Compound  Space group  Method  Remark  Result
orthorhombic CaLaRhCu  Amm2, #38  MACE-MPA-0 (machine-learned potential)  -  lowest optical phonon at the zone centre (negative if imaginary) 62.25 cm⁻¹
tetragonal TiNbZr4Zn6  I4/mmm, #139  r²SCAN+rVV10  -  formation energy -0.2 eV/atom
orthorhombic Mo2PtNi  Pmm2, #25  DFT-PBEsol  -  lowest optical phonon at the zone centre (negative if imaginary) 113.4 cm⁻¹
trigonal PbGe  P3m1, #156  DFT-r2SCAN  without LO-TO splitting  highest zone-center phonon 273 cm-1
tetragonal SrGe3Si  I4mm, #107  HISS  -  theoretical band gap 0.0 eV
YZr2N3  I4/mmm  r²SCAN-L  -  density of states within about 0.2 eV of the Fermi level 0.274 states/eV per atom
monoclinic Nb2Ta3  C2/m, #12  mBEEF  -  volume 17 Å³/atom
rhombohedral BaPbSe2  R-3m, #166  DFT-PBEsol  -  electron effective mass 0.22 m_e